Calculated properties

When NaTl2VO4 [P21/m] is calculated with r2SCAN+rVV10, the ΔH_f is -1.9 eV per atom. When cobalt manganese oxide (CoMnO₃) [C2/m] is calculated with PBE+U, the ΔH_f is -1.5 eV per atom. When CeSeSI₂ [C2/m] is calculated with HSE06 hybrid DFT, the calculated VBM–CBM gap is 1.6 eV. We ran r2SCAN meta-GGA on zirconium osmium boride (ZrOsB) [Pmma] and found that its shear modulus is 158.6 GPa and its modulus of elasticity is 395 GPa.